First-principles data

Q: What does ωB97M-V//ωB97X-D3(BJ) give for gaseous Ru(chd)(CO)⁻ (anion of: carbonyl(1,3-cyclohexadiene)ruthenium)?
A: The ground-state spin multiplicity is 2.